| crystal | symmetry | system | observed | method | result |
|---|---|---|---|---|---|
| SnGeSi2O8 | Pm | +1.6% uniaxial strain along [001] | - | r²SCAN | lattice constant a 4.322 Å; lattice constant b 2.854 Å; lattice constant c 9.004 Å; density 5.614 g/cm³; mean distance to the nearest neighbour 1.835 Å; shortest distance from Sn to its first shell of neighbours 1.988 Å |
| Al3B5N8 | Cm | +2% uniaxial strain along [100], other dimensions held | - | HSE06@PBE | calculated band gap 4.71 eV |
| NdPd2Si2 | I4/mmm | +1.6% biaxial strain in the (001) plane | - | SevenNet-0 (machine-learned potential) | energy relative to the unstrained cell 3.651 meV/atom; mean in-plane stress, positive in tension 2.014 GPa |
| NaTaO3 | R-3 | - | NaTaO3 (perovskite, Pnma): band gap 4.0 eV (approximate) | HSE06@PBE | calculated smallest direct gap 6.662 eV |